Calculated properties

Formula  Method  Remark  ΔG_ads (harmonic approximation, 200 °C, 10 Pa) [eV]  ΔG_ads (harmonic approximation, 300 °C, 10 Pa) [eV]  ΔG_ads (harmonic approximation, 400 °C, 10 Pa) [eV]
CH₃C(CH₃)NH_ads on molybdenum (321)  optB88-vdW//rev-vdW-DF2  the same calculation in rev-vdW-DF2 missed its lab check on binding energies  -1.03  -0.75  -0.48